DFT results

beta-silicon nitride in P63/m, antisite N on the Si sublattice (NSi), charge -2, spin 1/2, about C1 symmetry, nucleus: Si with 4 N at 1.73 to 1.78 Å, 2.76 Å from the atom with the most spin by DD-PBE0 on HSE06 geometries (remark: the isotropic part lacks core polarization) → isotropic ²⁹Si hyperfine coupling a -14.2 MHz, axial ²⁹Si hyperfine coupling b (A∥ = a + 2b) -1.96 MHz
diamond cubic silicon in Fd-3m, Ru interstitial (Ru_i), charge +1, spin 1/2, about D2d symmetry, nucleus: Si with 4 Si at 2.35 to 2.37 Å, 4.51 Å from the atom with the most spin, mean of 8 alike by r2SCAN on HSE06 geometries (remark: the isotropic part lacks core polarization) → isotropic ²⁹Si hyperfine coupling a -5.24 MHz, axial ²⁹Si hyperfine coupling b (A∥ = a + 2b) -0.42 MHz
alpha-quartz silicon dioxide in P3221, B–Sn complex (BSi–SnSi), charge 0, spin 1/2, about C1 symmetry, nucleus: Si with 4 O at 1.60 to 1.65 Å, 3.11 Å from the atom with the most spin by DD-PBE0 on HSE06 geometries (remark: the isotropic part lacks core polarization) → isotropic ²⁹Si hyperfine coupling a 17.8 MHz, axial ²⁹Si hyperfine coupling b (A∥ = a + 2b) -0.44 MHz
hafnium orthosilicate in I41/amd, vacancy–vacancy complex (VO–VSi), charge -1, spin 1/2, about C1 symmetry, nucleus: Si with 4 O at 1.62 to 1.63 Å, 5.46 Å from the atom with the most spin by DD-PBE0 on HSE06 geometries (remark: this charge is never the stable one; the isotropic part lacks core polarization) → isotropic ²⁹Si hyperfine coupling a -0.65 MHz, axial ²⁹Si hyperfine coupling b (A∥ = a + 2b) -0.18 MHz
4H-silicon carbide, B–F complex (BC–FC), 4H polytype, charge +1, spin 1/2, on the quasi-cubic site of C and the quasi-cubic site of C, about C1 symmetry, nucleus: Si with 4 C at 1.87 to 1.90 Å, 3.12 Å from the atom with the most spin by PBEsol on HSE06 geometries (remark: this charge is never the stable one; the isotropic part lacks core polarization) → isotropic ²⁹Si hyperfine coupling a -92.3 MHz, axial ²⁹Si hyperfine coupling b (A∥ = a + 2b) -1.17 MHz
zinc-blende SiGe in F-43m, vacancy of Ge, an ordered alloy, charge -3, spin 1/2, about C2v symmetry, nucleus: Si with 3 Ge at 2.44 to 2.46 Å, 3.1 Å from the atom with the most spin, mean of 2 alike by r2SCAN on HSE06 geometries (remark: a lower, rearranged state exists; the state is in doubt; rough, as it's sensitive to the k-mesh; the isotropic part lacks core polarization) → isotropic ²⁹Si hyperfine coupling a 27.8 MHz, axial ²⁹Si hyperfine coupling b (A∥ = a + 2b) 0.14 MHz
disilicon dinitride oxide in Cmc21, C–C complex (CN–CN), charge +1, spin 1/2, about C1 symmetry, nucleus: Si with 1 O at 1.61 Å, 2 N at 1.72 Å and 1 C at 1.87 Å, 1.87 Å from the atom with the most spin by PBEsol on HSE06 geometries (remark: this charge is never the stable one; the isotropic part lacks core polarization) → isotropic ²⁹Si hyperfine coupling a 17.5 MHz, axial ²⁹Si hyperfine coupling b (A∥ = a + 2b) 0.46 MHz